DFT results

Q: What does HSE06 (relaxed in HSE06) give for an O vacancy in amorphous In-Ga-Zn oxide (In:Ga:Zn = 4:1:1) (174-atom sample no. 5, Fermi level at the conduction band minimum, against ½O2) (remark: a learned potential made the glass; not checked against measurements)?
A: The formation energy E^f[X^q] of the lowest-energy site, q = 0 is 2.59 eV.

Task: estimate the r2SCAN+rVV10 result for Cl-covered Al(110) at a coverage of 8.9 Cl atoms/nm², starting from the clean surface (cell area 0.90 nm²) (remark: a rebuilt layer, which a real surface needn't reach; this method missed its lab check on level shifts).
Answer: Φ 5.32 eV and work function change relative to the unmodified surface 1.14 eV

Q: What does HSE06-D3(BJ)//r2SCAN+rVV10 give for the reaction Hf* + en(g) → Hf(en)* (en = ethylenediamine) at a top Hf atom (originally bonded to 4 O and 3 Cl) on chlorinated (-111) facet of m-HfO2 carrying 9.2 Cl per square nanometre (cell area 1.31 nm²) (remark: not checked against measurements; includes the strain of a crowded layer; may include a rearrangement of the surface)?
A: The reaction energy ΔE for taking up the ligand is -2.21 eV.

Q: What does LC-ωPBE-D3(BJ)/SMD//B3LYP-D4 give for aqueous-phase Si–N bond scission by F⁻/NH4⁺ in the SiN_x model cluster SiF3-N(SiH3)2 (explicit solvation by 3 extra waters, 1 molar etchant in preassociated form, associative channel) (remark: this method missed its lab check)?
A: The G(TS4) − G(separated reactants) at 25 °C (TS4 involving 2 H transfers) is -5.3 kJ mol⁻¹, the Gibbs free energy of the fourth intermediate (adduct) relative to the separated reactants at 25 °C is -32.8 kJ mol⁻¹, the ΔG(TS5, Si-N breaking) at 25 °C relative to separated reactants is -24.9 kJ mol⁻¹ and the ΔG_PC relative to isolated reactants (T = 25 °C) is -45.7 kJ mol⁻¹.

Task: estimate the detailed balance with unit sticking on r2SCAN+rVV10//rev-vdW-DF2 result for HI adsorbed on N-terminated ε-TaN(10-11) (remark: the same calculation in rev-vdW-DF2 missed its lab check on binding energies; some starts fell apart, so it may be short-lived).
Answer: log10 of the thermal desorption rate constant k_des in s⁻¹ at 200 °C 2.4, log10 of the thermal desorption rate constant k_des in s⁻¹ at 300 °C 4.6 and log10 of the thermal desorption rate constant k_des in s⁻¹ at 400 °C 6.1

Q: What does r2SCAN give for an O atom (bonded to 1 In, 1 Ga and 1 Zn; 2.90 Å from the defect) at an O vacancy (charge 0; the missing O was bonded to 1 In and 2 Ga; nearest metals Ga at 1.5 Å, In at 1.9 Å, Ga at 2.7 Å, Zn at 3.2 Å and Zn at 3.3 Å) in amorphous InGaZnO4 of low density (4.75 g/cm³) (remark: not checked against measurements; a learned potential made the glass; with the core hole its sign may differ)?
A: The initial-state O 1s binding energy relative to the average for oxygen in the defect-free film is 0.40 eV and the initial-state chemical shift of the O 1s XPS binding energy from the same atom's defect-free value is 0.19 eV.

Q: What does r2SCAN give for a Zn atom (bonded to 4 O; 3.48 Å from the defect) at an O vacancy holding one H (charge -1; as H on metal; the missing O was bonded to 4 Zn; nearest metals Zn at 1.6 Å, Zn at 1.8 Å, Zn at 1.9 Å, Zn at 2.1 Å and Zn at 2.9 Å) in amorphous Ga-Zn oxide (Ga:Zn = 1:2) (remark: not checked against measurements; a learned potential made the glass; it may ionize in a larger cell; metals trap two of the electrons, and in HSE06 such forms are almost never as stable as charge +1; without the cell's charged background, about 0.2 eV higher per unit of positive charge; with the core hole its sign may differ)?
A: The initial-state Zn 1s binding energy relative to the average for zinc in the defect-free film is 0.14 eV and the initial-state chemical shift of the Zn 1s XPS binding energy from the same atom's defect-free value is -0.04 eV.

Task: estimate the r2SCAN result for Ti at the Σ13 (510)[001] symmetric tilt grain boundary in bcc Mo (substituting for Mo, 1.32 solute atoms per nm²).
Answer: minimum Ti-Mo distance 2.94 Å, Bader charge of the Ti solute 1.26 e and change in grain boundary normal expansion with respect to the clean boundary 0.03 Å

Task: estimate the r2SCAN-D4//PBE0-D3(BJ) result for gaseous Co(Me-amd)2 (Me-amd: N,N'-dimethylacetamidinato) (remark: a ground state's spin is unsure).
Answer: energy of the doublet relative to the quartet -1.1 kJ/mol

Task: estimate the PBEsol at r2SCAN's lattice result for the C_O-C_O complex in β-Ga2O3 (C2/m) (charge -2, at a 3-fold site of O, Ci but nearly C2h symmetry).
Answer: bond length r(C–C) in the defect center 1.563 Å

Q: What does one-shot HSE06 on r2SCAN+rVV10 orbitals and geometries give for the 6-cation-layer rutile (P42/mnm) TiO2(101) slab in vacuum ((2×1) surface cell of 50 Å², 2 HCl adsorbed per side) (remark: not checked against measurements; sensitive to the arrangement of H)?
A: The ionisation potential shift relative to the clean slab (measured from the bulk valence band maximum, averaged over the two faces) is 1.13 eV.

Task: estimate the r2SCAN-D4/SMD//B3LYP-D4 with 12 explicit outer waters result for [VO(H2O)5]²⁺ + F⁻ = [VOF(H2O)4]⁺ + H2O in aqueous solution (remark: the same calculation in ωB97M-V/SMD missed its lab check; the method's mean absolute error on like measurements is 1.9 log units; a structure keeps a stray imaginary mode).
Answer: log K for binding at 25 °C 5.5

Q: What does PBE0-D3(BJ)//ωB97X-D3(BJ) give for the gas-phase dissociative electron attachment e⁻ + InF3(CO) → InF2(CO) + F⁻ (remark: not checked against measurements)?
A: The 0 K thermochemical threshold energy is 1.21 eV.

Task: estimate the ωB97M-V/SMD//B3LYP-D4 result for the third transition state in the aqueous cleavage of the Si-N bond of Si(OH)3-N(SiH3)2 (a cluster model of silicon nitride) by HF with acetic acid (3 further explicit waters, etchant at 1 mol/L, its parts already together, associative path; at this point: Si-N breaks).
Answer: Wiberg index of the scissile Si–N bond to the leaving group 0.20, net atomic charge of the silicon centre from intrinsic atomic orbitals 1.94 e and IAO charge q(N) of the leaving atom -1.14 e

Task: estimate the r2SCAN+rVV10 result for adsorbed RuO4 on β-Si3N4(0001) terminated with 6.0 F plus 6.0 NH per nm² (molecular adsorbate, areal density 0.67 nm⁻²) (remark: the gap nearly closes, so it's sensitive to the cell and method).
Answer: slab deformation energy 0.01 eV, E_def(adsorbate) 0.00 eV, interaction energy of adsorbate and substrate frozen in their adsorbed geometries -0.46 eV, ΔE_c,nl on adsorption (nonlocal dispersion term) -0.25 eV, ΔZPVE upon adsorption 0.02 eV and highest normal-mode wavenumber of the adsorbate in the harmonic approximation 989 cm⁻¹

Task: estimate the r2SCAN+rVV10 result for a 2-atom W cluster on α-cristobalite SiO2(101) with 4.9 Cl per nm² (unreacted with the surface) (remark: this method missed its lab check; rests on an intact structure that is metastable against reacting with the surface).
Answer: energy of the heaped or upright form less the flat-lying form 0.11 eV

Task: estimate the ωB97M-V/SMD//B3LYP-D4 result for the Si(OH)3-OSiH3 + HF2⁻ + NH4⁺ reaction (aqueous, Si-O cleavage, SiO2 cluster model) (explicit solvation by 3 extra waters, 1 molar etchant in preassociated form, associative channel) (remark: this method missed its lab check).
Answer: Δ‡G at 25 °C (greatest increase from the reactants or any preceding local minimum) 49.9 kJ mol⁻¹ and log10 of the per-bond transition state theory rate in s⁻¹ at 25 °C with 1 M preformed etchant complex 4.0

Task: estimate the harmonic transition-state theory on r2SCAN+rVV10//rev-vdW-DF2 result for breakdown of CCHCHCO already adsorbed on ruthenium (0001) into CHCHC* and CO* (remark: the same calculation in rev-vdW-DF2 missed its lab check on barriers; the saddle is mainly another motion than the bond's breaking).
Answer: log10 of the forward rate constant in s⁻¹ at 200 °C 4.6, log10 of the forward rate constant in s⁻¹ at 300 °C 6.2, log10 of the forward rate constant in s⁻¹ at 400 °C 7.2 and log10 of the site-normalized backward rate constant in s⁻¹ at unit coverages, 300 °C 1.2

Task: estimate the transition-state theory on r2SCAN+rVV10 result for the reaction Hf(NEtMe)4 → Hf(NEtMe)3* + NEtMe* (Hf(NEtMe)4 = tetrakis(ethylmethylamido)hafnium) at a full inhibitor layer of pyridine (bound by pyridine → C5H4N* + ½ H2; 4.7 per nm²), less one molecule per cell, on bare Cu(111) (1.48 nm² cell, gas at 10 Pa) (remark: not checked against measurements; from a constrained structure, not a true saddle; the final products' energy is unknown; with estimated vibrations).
Answer: log10 of the net rate per site in s⁻¹ at 150 °C, ignoring competing reactions -34.4, log10 of the net rate per site in s⁻¹ at 250 °C, ignoring competing reactions -29.0 and log10 of the net rate per site in s⁻¹ at 350 °C, ignoring competing reactions -25.2

Task: estimate the ωB97X-D3(BJ) result for gaseous SeO2Cl⁻ (singlet, anion of: chlorodioxoselenium).
Answer: Hirshfeld atomic charge of Se 0.37 e, Hirshfeld charge on each O atom -0.46 e and Hirshfeld atomic charge of Cl -0.44 e

Task: estimate the HSE06 result for the point defect Ga_i in wurtzite GaN (P6_3mc) (lowest-energy structure taken separately for each charge) (remark: not checked against measurements).
Answer: ΔE_f (q = +3, E_F = E_VBM) at a hydrostatic volume change ΔV/V_0 = -1.5% 279 meV, ΔE_f (q = +3, E_F = E_VBM) at a hydrostatic volume change ΔV/V_0 = +1.5% -275 meV, change in defect formation energy at -2% biaxial strain in the (001) plane for charge state +3, with the Fermi level at the VBM 800 meV, change in defect formation energy at +2% biaxial strain in the (001) plane for charge state +3, with the Fermi level at the VBM -342 meV, formation enthalpy change of the defect in charge state +3 with uniaxial loading along [100] to -1% strain, preferred orientation, Fermi energy at the valence-band edge 240 meV and formation enthalpy change of the defect in charge state +3 with uniaxial loading along [100] to +1% strain, preferred orientation, Fermi energy at the valence-band edge -25 meV

Task: estimate the PBEsol result for Heusler SnNi2Sc (Fm-3m) (crystal structure from r2SCAN).
Answer: resistivity–mean free path product, constant-λ approximation 12.3 ×10⁻¹⁶ Ω m²

Task: estimate the HSE06-D3(BJ)//r2SCAN+rVV10 result for RuO4 adsorbed on a-WO3 with 4.1 OH/nm² (W native oxide model) (supercell area of 1.46 nm²) (remark: not checked against measurements; one patch of a glass that a learned potential made).
Answer: E_ads of the molecule (negative = bound) -0.58 eV

Task: estimate the r2SCAN+rVV10 result for wurtzite-structure AlN containing 12.5 at.% indium and 12.5 at.% gadolinium relative to total cations (no applied stress, one SQS realization with cell contents Al36In6Gd6N48).
Answer: volume per cation site 23.57 Å^3, c-to-a ratio 1.591 and internal parameter u averaged over the cell 0.3837